Computed values

Formula  Symmetry  Theory  Remark  Result
Ra2CdH6  Fm-3m  hybrid DFT (HSE06)  -  calculated minimum direct band gap 2.69 eV
sodium hydroxide (NaOH)  P2$_1$3, #198  DFT (PBE)  -  calculated minimum direct band gap 3.24 eV
Li$_2$PbO$_2$  Imm2, #44  HSE06+D3  -  calculated minimum direct band gap 3.09 eV; D$_{calc}$ 7.42 g/cm3; energy above the convex hull of competing phases 107 meV/atom
CsBeSF  P$\bar{6}$m2, #187  hybrid DFT (HSE06)  -  calculated minimum direct band gap 4.08 eV; D$_{calc}$ 3.05 g/cm3; energy above the convex hull of competing phases 67 meV/atom
Sr$_3$Tm$_2$O$_6$  R3, #146  hybrid DFT (HSE06)  4f levels left out  calculated minimum direct band gap 5.11 eV
niobium oxytrifluoride (NbOF$_3$)  Imm2, #44  hybrid DFT (HSE06)  -  calculated minimum direct band gap 5.67 eV
RaThBr$_6$  P$\bar{3}$1c, #163  hybrid DFT (HSE06)  -  calculated minimum direct band gap 5.51 eV
LiLuZnAs$_2$  P3m1, #156  hybrid DFT (HSE06)  -  calculated minimum direct band gap 1.73 eV